Formula	Space group	Theory	Remark	ΔE_mix vs. I41/amd AuCl and I41/amd AuBr [meV/atom]
Au2BrCl	I-4m2	hybrid DFT (HSE06)	doubtful: it includes the strain energy of another functional's geometry	1.158
Au4BrCl3	Imm2	hybrid DFT (HSE06)	doubtful: it includes the strain energy of another functional's geometry	0.340